First-principles data

Formula & Space group & System & Functional & Volume [Å3/atom] \\
\hline
BaCdBiBr & R-3m & - & GGA-PBEsol & 34.6 \\
KLiMg₂Bi₂ & P4mm & - & LDA & 29.4 \\
Hf₂GaN & R3m & P = 2.5 GPa & GGA-PBEsol & 15.0 \\
ordered Sr₀.₂₅Ca₀.₇₅O & Pm3̄m & ε_biax = +1% in the (001) plane & r2SCAN+D3(BJ)-ATM & 14.8 \\